First-principles data

Nb_4 on bare CoSi2(111) terminated by a Si-Co-Si trilayer, without surface reaction by RPBE (remark: the same calculation in r2SCAN+rVV10 missed its lab check; rests on an intact structure that is metastable against reacting with the surface; the flat form isn't level) => heaped or upright minus flat-lying energy difference 0.78 eV
amorphous Ga-Zn mixed oxide with a molar Ga-to-Zn ratio of 2:1, O atom (bonded to 2 Ga and 1 Zn; to 2 Ga and 2 Zn without the defect; 2.90 Å from the defect) at an O vacancy (charge 0; the missing O was bonded to 2 Ga and 1 Zn; nearest metals Ga at 1.4 Å, Ga at 1.6 Å, Zn at 2.4 Å, Ga at 3.1 Å and Ga at 3.3 Å) by HSE06 on r2SCAN geometries (remark: such values missed their lab check; a learned potential made the glass) => ¹⁷O NMR quadrupolar coupling parameter C_Q 4.32 MHz
7-cation-layer free-standing (0001) slab of hexagonal wurtzite GaN (P63mc), 2×2 supercell, 3 OH⁻ added on the face P points toward and 3 H⁺ on the opposite face, 1 substitutional Sc_Ga per 35 Å² in the outermost cation layer of the face P points toward by r2SCAN+rVV10 (remark: not checked against measurements) => mean doping-induced bond-vector change in cation layer 7 from the positive polar face 0.00 angstrom
In-Ga-Zn oxide (amorphous, 1:3:2 metal atomic ratio), Ga atom (neighbours O at 1.87, 1.91, 1.94 and 1.96 Å; H at 1.82 Å; nearest metal Zn at 3.11 Å; 1.82 Å from the defect) at interstitial H (charge -1; as H on metal; nearest metals Ga at 1.8 Å, In at 2.1 Å, Ga at 2.5 Å, Zn at 2.6 Å and Ga at 2.6 Å) by r²SCAN (remark: such values missed their lab check; a learned potential made the glass; usually not the lowest form at this charge) => ⁷¹Ga quadrupolar coupling constant C_Q 16.4 MHz, η (EFG) 0.45
amorphous In-Ga mixed oxide with a molar In-to-Ga ratio of 1:2, Ga atom (bonded to 4 O; 3.85 Å from the defect) at an O vacancy (charge +2; the missing O was bonded to 3 Ga; nearest metals Ga at 1.8 Å, Ga at 2.1 Å, Ga at 2.8 Å, In at 3.1 Å and Ga at 3.5 Å) by HSE06 on r2SCAN geometries (remark: such values missed their lab check; a learned potential made the glass) => ⁷¹Ga quadrupolar coupling constant C_Q -20.3 MHz
ordered Hf0.5Zr0.5O2 [Pc, no. 7], Mg incorporated on the Hf sublattice complexed with F incorporated on the O sublattice, polar orthorhombic phase, Hf and Zr in alternate (001) planes, charge 0, spin 1/2, on the O site with 1 Hf and 2 Zr at a mean 2.11 Å, about C1 symmetry, nucleus: O with 2 Zr at 2.05 to 2.15 Å and 1 Hf at 2.13 Å, 2.78 Å from the atom with the most spin by r2SCAN on HSE06 geometries (remark: this charge is never the stable one; in a test radical the isotropic part was over 25% off the all-electron value) => Fermi contact hyperfine coupling a_iso of ¹⁷O -5.90 MHz, anisotropic ¹⁷O hyperfine coupling constant b (A∥ = a + 2b) -4.33 MHz
β-Si3N4(0001) with 6.0 NH2 and 6.0 NH per nm², band of the bend of NH bonded to two Si (2 modes per cell) at the reacting site before the step Mo(CO)6 → Mo(CO)5* + CO, 1.5 nm² cell by GGA-PBEsol (remark: not checked against measurements) => infrared intensity I⊥ (per cell, field perpendicular to the surface plane) 20 km/mol
amorphous In-Ga-Zn oxide (In:Ga:Zn = 5:1:6), O atom (bonded to 4 In at 2.13 to 2.38 Å), defect-free, quenched sample 6 by r2SCAN with semicore states (remark: such values missed their lab check; a learned potential made the glass) => ¹⁷O NMR quadrupolar coupling parameter C_Q -2.36 MHz
clean C54-TiSi2(001), C atom (bonded to 3 H and N; C-N 1.46 Å; one of 5 alike) of intact adsorbed SiH(NMe2)3, surface coverage 0.64 nm⁻² by PBEsol ΔSCF on r2SCAN+rVV10 geometries (remark: its lab check passed, but had no case like this; the thin slab distorts; the surface is metastable, as it has a lower form; the hole is probably overscreened in this small cell) => C 1s binding energy (referenced to the Fermi level, calibrated to one measured line) 286.34 eV
uncovered amorphous InGaZnO4, band of the Al-O stretch of O bonded to Al and Ga (mixed with the Ga-O stretch of O bonded to Al and Ga; one mode per cell) at the reacting site after the step AlMe2* → AlMe* + Me* (earlier: AlMe3 monomer dissociates at its bond to Me), computational cell 1.2 nm² in area by rev-vdW-DF2 (remark: such values missed their lab check in r2SCAN+rVV10; one small patch, and a learned potential made the glass; the product may have lower forms) => ω_harm 913 1/cm
In-Ga-Zn oxide (amorphous, 2:3:1 metal atomic ratio), O atom (bonded to 1 In and 2 Ga; 2.75 Å from the defect) at an O vacancy holding one H (charge -1; as H on metal; the missing O was bonded to 2 In, 1 Ga and 1 Zn; nearest metals In at 1.7 Å, Zn at 2.2 Å, Ga at 2.3 Å, In at 3.1 Å and Ga at 3.4 Å) by LAK on r2SCAN geometries (remark: such values missed their lab check; a learned potential made the glass; it may ionize in a larger cell; metals trap two of the electrons, and in HSE06 such forms are almost never as stable as charge +1) => ¹⁷O NMR quadrupolar coupling parameter C_Q 4.82 MHz
HF* → F* + H*, IrAl(110), Al/Ir-terminated, 11.7 F·nm⁻² pre-adsorbed, slab area 1.02 × 10⁻¹⁴ cm² per cell by harmonic transition-state theory on RPBE//rev-vdW-DF2 (remark: the layer has a lower arrangement that the search missed; the surface itself rearranges; counts from the reactant's rearranged layer; the top may be too high, as its layer is in a higher form than the reactant's; may include a further rebuilding of the surface; any barrier to entering the layer is left out) => log10 of the reactive sticking probability at 300 °C, assuming no blocking by the layer -7.3